| Crystal | Symmetry | System | Method | c [Å] | Density [g/cc] | Mean nearest-neighbour distance [Å] | Shortest N–X distance (X in the first shell) [Å] | Longest center-to-vertex distance in the N coordination polyhedron [Å] | Strain along the (10-10) plane normal [%] |
|---|---|---|---|---|---|---|---|---|---|
| Ta2NbN3 | P-6, No. 174 | -0.75% biaxial strain in the (10-10) plane | PBE | 2.900 | 12.01 | 2.084 | 2.039 | 2.182 | 0.544 |